First-principles data

| compound | symmetry | theory | CIELAB lightness L* | CIELAB a* (+ red, − green) | CIELAB b* (+ yellow, − blue) | CIELAB chroma |
|---|---|---|---|---|---|---|
| SrMgGa2 | No. 62 | r2SCAN | 75 | 2 | -4 | 4 |
| Ti3VRu2 | No. 123 | r2SCAN | 81 | -1 | 2 | 2 |
| Y3Sn7 | No. 65 | r2SCAN | 83 | 2 | 0.00 | 2 |
| CaAgSn2S4 | P2/m | r2SCAN | 61 | 2 | 2 | 3 |
| MnPd6Al | No. 123 | r2SCAN | 82 | -3 | -2 | 4 |
| Er2Ni2Pb | Cmmm | r2SCAN | 76 | 4 | -1 | 4 |
| Mg2PdPt | No. 139 | r2SCAN | 84 | 0.00 | 8 | 8 |
| ScPd5Ge | No. 123 | r2SCAN | 82 | -3 | 1 | 3 |